* Hf-for-Si substitution in the near-interface region of SiO2 on polar-oriented 4H-SiC, 2.5 Å into the amorphous SiO2 from interface 2, the C face, (000-1), of 4H-SiC against SiO2, at a site bonded to 1 C + 3 O: r²SCAN (remark: one site in one model; includes a wider rearrangement of the stack; its rebonding leaves an atom further out short of a bond; the same calculation in HSE06 missed its lab check) +1/-1 trap level above the valence band edge of 4H-SiC 1.02 eV, -1/-2 trap level above the valence band edge of 4H-SiC 2.16 eV